crystal	symmetry	case	functional	remark	harmonic mean of the directional hole effective masses [mₑ]
orthorhombic NaGaSe$_{2}$ (sodium gallium selenide)	Ibam, #72	at the lattice parameters of AgGaSe$_{2}$	mTASK	doubtful	0.806
MgCd2Se3	P3m1	on the lattice of MgCd2S3	WC	-	0.269